Crystal, Space group, Functional, Result
AgK2PS4, P-1, r2SCAN + spin-orbit coupling, SOC-induced valence-band spin splitting 0.00 meV; valence-band spin-splitting constant 0.00 eV Å; conduction-band spin splitting Δc 0.00 meV; conduction-band spin-splitting constant α 0.00 eV Å
AgBS2O8, P4/ncc, r2SCAN + spin-orbit coupling, SOC-induced valence-band spin splitting 0.00 meV; valence-band spin-splitting constant 0.00 eV Å; conduction-band spin splitting Δc 0.00 meV; conduction-band spin-splitting constant α 0.00 eV Å
C12H10Br2O6, P2_1/c, r2SCAN + spin-orbit coupling, SOC-induced valence-band spin splitting 0.00 meV; valence-band spin-splitting constant 0.00 eV Å; conduction-band spin splitting Δc 0.00 meV; conduction-band spin-splitting constant α 0.00 eV Å
CaKSbI6, P312, r2SCAN + spin-orbit coupling, SOC-induced valence-band spin splitting 130 meV; conduction-band spin splitting Δc 230 meV
β-lead(II) oxide, -, r2SCAN + spin-orbit coupling, SOC-induced valence-band spin splitting 0.00 meV; valence-band spin-splitting constant 0.00 eV Å; conduction-band spin splitting Δc 0.00 meV; conduction-band spin-splitting constant α 0.00 eV Å
Cd2K3Cl2F5, I4/mmm, r2SCAN + spin-orbit coupling, SOC-induced valence-band spin splitting 0.00 meV; valence-band spin-splitting constant 0.00 eV Å; conduction-band spin splitting Δc 0.00 meV; conduction-band spin-splitting constant α 0.00 eV Å
(CH6N3)(BF4), R3m, r2SCAN + spin-orbit coupling, SOC-induced valence-band spin splitting 0.00 meV; conduction-band spin splitting Δc 0.00 meV
C24H24N10O2Pd, P-1, r2SCAN + spin-orbit coupling, SOC-induced valence-band spin splitting 0.00 meV; valence-band spin-splitting constant 0.00 eV Å; conduction-band spin splitting Δc 0.00 meV; conduction-band spin-splitting constant α 0.00 eV Å
Ca4AsI5, C2/m, r2SCAN + spin-orbit coupling, SOC-induced valence-band spin splitting 0.00 meV; valence-band spin-splitting constant 0.00 eV Å; conduction-band spin splitting Δc 0.00 meV; conduction-band spin-splitting constant α 0.00 eV Å
C9H9Br3, P-1, r2SCAN + spin-orbit coupling, SOC-induced valence-band spin splitting 0.00 meV; valence-band spin-splitting constant 0.00 eV Å; conduction-band spin splitting Δc 0.00 meV; conduction-band spin-splitting constant α 0.00 eV Å
C16H8O10Sc2, I4122, r2SCAN + spin-orbit coupling, SOC-induced valence-band spin splitting 0.00 meV; conduction-band spin splitting Δc 0.00 meV
IrY3O6, R-3, r2SCAN + spin-orbit coupling, SOC-induced valence-band spin splitting 0.00 meV; valence-band spin-splitting constant 0.00 eV Å; conduction-band spin splitting Δc 0.00 meV; conduction-band spin-splitting constant α 0.00 eV Å
ScRb3Cl6, Fm-3m, r2SCAN + spin-orbit coupling, SOC-induced valence-band spin splitting 0.00 meV; valence-band spin-splitting constant 0.00 eV Å; conduction-band spin splitting Δc 0.00 meV; conduction-band spin-splitting constant α 0.00 eV Å
Bi2YLiCs2, Ibam, r2SCAN + spin-orbit coupling, SOC-induced valence-band spin splitting 0.00 meV; valence-band spin-splitting constant 0.00 eV Å; conduction-band spin splitting Δc 0.00 meV; conduction-band spin-splitting constant α 0.00 eV Å
Al4Lu2Sr6O15, C2, r2SCAN + spin-orbit coupling, SOC-induced valence-band spin splitting 12 meV; conduction-band spin splitting Δc 0.00 meV
Zr2Ni2AlBi, I-42d, r2SCAN + spin-orbit coupling, SOC-induced valence-band spin splitting 12 meV; conduction-band spin splitting Δc 12 meV; conduction-band spin-splitting constant α 0.27 eV Å